DFT results

At the ωB97X-D3(BJ) level, the gas-phase abstraction Ru(Me-amd)2(CO)2 + CH3 → Ru(CH3NC(CH3)NCH2)(Me-amd)(CO)2 + CH4 (Me-amd: N,N'-dimethylacetamidinate) shows a charge on Ru in the first product from Hirshfeld population analysis of 0.42 e, a distance between the newly bonded C and H atoms in the second product of 1.10 Å, a Mayer bond order (MBO) of the newly formed C–H bond in the second product of 1.00 and a Hirshfeld (stockholder) charge on the second product's C atom of -0.17 e.